Computed values

We ran PET-OMat-S (machine-learned potential) on Mo1 Nb4 Ta2 (space group No. 12) and found that its formation energy per atom is 0.0 eV/atom.
When C₉H₇N₃OS (space group No. 2) is calculated with DFT (LDA) (remark: doubtful), the hole effective mass (harmonic mean over directions) is 4.758 mₑ.